{"formula": "gaseous RuCl", "xc": "PBE0-D3(BJ)", "remark": "spin-orbit coupling is treated only roughly", "d(Ru-Cl), centre to ligand [Å]": 2.254, "q(Ru) of the central atom, IAO [e]": 0.51, "Bader partial charge on the Ru centre [e]": 0.56}
{"formula": "gas-phase ligand exchange Ru(C2H5)Cp(CO)2 + SiCl4 → RuCpCl(CO)2 + SiCl3CH2CH3", "xc": "ωB97X-D3(BJ)", "d(Ru–Cl) of the new bond in the first product [Å]": 2.37, "Ru–Cl Mayer bond order in the first product (new bond)": 0.89, "Hirshfeld atomic charge of ruthenium in product 1 [e]": 0.33, "r(Si–C) for the bond formed in the second product [Å]": 1.84, "Si–C Mayer bond order in the second product (new bond)": 1.13, "q_Hirshfeld(Si) in product 2 [e]": 0.36}
{"formula": "gaseous RuCl2(CO)2⁻", "case": "doublet, anion of: dicarbonyldichlororuthenium", "xc": "ωB97X-D3(BJ)", "center-to-ligand Ru-Cl separation [Å]": 2.401, "center-to-ligand Ru-C separation [Å]": 1.847, "θ_C-Ru-C [degrees]": 92, "minimum C-Ru-Cl angle [degrees]": 88, "maximum bond angle θ(C-Ru-Cl) [degrees]": 180, "θ_Cl-Ru-Cl [degrees]": 91}
{"formula": "gaseous RuCl2(NH2)⁻", "case": "triplet, anion of: amidodichlororuthenium", "xc": "ωB97X-D3(BJ)", "center-to-ligand Ru-Cl separation [Å]": 2.339, "Ru–N interatomic distance [Å]": 1.888, "θ_Cl-Ru-Cl [degrees]": 170, "θ(Cl–Ru–N) [degrees]": 94}
{"formula": "the gas-phase ligand exchange RuCp2 + AlCl3 → RuCpCl + AlCpCl2", "xc": "ωB97X-D3(BJ)", "d(Ru–Cl) of the new bond in the first product [Å]": 2.25, "Ru–Cl Mayer bond order in the first product (new bond)": 0.89, "Hirshfeld atomic charge of ruthenium in product 1 [e]": 0.32, "r(Al–C) for the bond formed in the second product [Å]": 2.19, "Al–C Mayer bond order in the second product (new bond)": 2.18, "q_Hirshfeld(Al) in product 2 [e]": 0.46}